Computed values

* Co1 Ge3 Pd2 Ti3 (Amm2): SevenNet-l3i5 (machine-learned potential) (remark: without LO-TO splitting) top zone-centre optical mode 268 cm^-1
* Al5 Ga1 N6 (P31m): DFT-PBEsol (remark: without LO-TO splitting) top zone-centre optical mode 723 cm^-1
* NiCuSe2S2 (P2/m): MACE-MPA-0 (machine-learned potential) (remark: without LO-TO splitting) top zone-centre optical mode 366 cm^-1
* As2 Co1 Li2 Mn1 (P-4m2): PET-OMat-S (machine-learned potential) (remark: without LO-TO splitting) top zone-centre optical mode 335 cm^-1
* In2 P1 Sb1 (P3m1): DFT-PBEsol (remark: without LO-TO splitting) top zone-centre optical mode 292 cm^-1
* Al1 As5 In4 (Cm): DFT-PBE (remark: without LO-TO splitting) top zone-centre optical mode 324 cm^-1
* Cd2AsBr (R3m): PET-OMat-S+D3(BJ) (machine-learned potential) (remark: without LO-TO splitting) top zone-centre optical mode 212 cm^-1
* AuCuSb2 (P-3m1): PET-OMat-S (machine-learned potential) (remark: without LO-TO splitting) top zone-centre optical mode 178 cm^-1
* Cl1 I1 Ni1 (R3m): DFT (LDA) (remark: without LO-TO splitting) top zone-centre optical mode 231 cm^-1
* In2 S1 Se1 (R3m): PBE+D3(BJ) (remark: without LO-TO splitting) top zone-centre optical mode 264 cm^-1
* Mo1 Si6 W2 (I4/mmm): PET-OMat-S (machine-learned potential) (remark: without LO-TO splitting) top zone-centre optical mode 431 cm^-1
* Co1 Ge1 Ni1 Si1 (P21): PET-OMat-S (machine-learned potential) (remark: without LO-TO splitting) top zone-centre optical mode 386 cm^-1